Simulation summary

ZrHfSeS5 (space group Pm, monoclinic) by optB86b-vdW → density 5.00 g/cm³, energy above competing phases 5 meV/atom
Cd7PtSb16 (space group I222, orthorhombic) by r2SCAN+rVV10 → density 6.61 g/cm³, energy above competing phases 123 meV/atom, cohesive energy 2.48 eV/atom